{"formula": "InGaZnO4 in the amorphous state", "case": "O atom (bonded to 1 In, 1 Ga and 1 Zn at 1.86 to 2.11 Å), pristine structure from quench run 8", "xc": "r2SCAN with semicore states", "remark": "such values missed their lab check; a learned potential made the glass", "¹⁷O quadrupole coupling C_Q (eQV_zz/h) [MHz]": 4.36}